Computed values

At the r2SCAN+rVV10 level, Ba3FeUSe6 [R-3c, rhombohedral] shows a bulk modulus B of 50 GPa.

According to r²SCAN, Sr4Ir2In3 [C2/m, monoclinic] has a bulk modulus B of 39 GPa.

At the r2SCAN+rVV10 level, CaSn4Te5 [I4/mmm, tetragonal] shows a bulk modulus B of 45 GPa.

According to r²SCAN, TiTa5Mn4 [P4/mmm, tetragonal] has a bulk modulus B of 225 GPa.

At the r²SCAN level, Mg2CoGa3 [Cmcm, orthorhombic] shows a bulk modulus B of 82 GPa.

According to r²SCAN, Ca2Pt2O7 [Fd-3m] has a bulk modulus B of 163 GPa.

According to r2SCAN+rVV10, BaCuBi [P63/mmc, hexagonal] has a bulk modulus B of 45 GPa.

At the r2SCAN+rVV10 level, Ni(BrO4)2·6H2O [P-3, trigonal] shows a bulk modulus B of 25 GPa.

According to r²SCAN, Mn3Sn2 [R-3m] has a bulk modulus B of 48 GPa.

At the r2SCAN+rVV10 level, Sn4Bi2Sb [R-3m] shows a bulk modulus B of 47 GPa.

According to r²SCAN, CrRuIr2 [Pmm2, orthorhombic] has a bulk modulus B of 291 GPa.

According to r²SCAN, ordered Pt3Ga0.5Al0.5 [P4/mmm, tetragonal] has a bulk modulus B of 244 GPa.